{"formula": "0.5 ML O(3-fold hollow)/Mo(110)-(2×1)", "case": "surface Mo atom (bonded to O and 10 Mo, and to S of the adsorbate; 1.1 Å below the adsorbate-free surface's top heavy atom) beside intact adsorbed EtSH, coverage 0.89 per nm²", "xc": "r2SCAN+rVV10", "remark": "at best metastable, as a reacted form is lower", "length of the Mo–O bond [angstrom]": 2.08, "minimum Mo–Mo bond length [angstrom]": 2.64, "maximum Mo–Mo bond length [angstrom]": 3.19, "interatomic distance of the Mo-S bond (substrate to adsorbate) [angstrom]": 2.45}